DFT results

Within PBEsol+SOC, MnAu5 [P-62m] is found to have a magnetic moment of 0.7 Bohr magnetons per atom.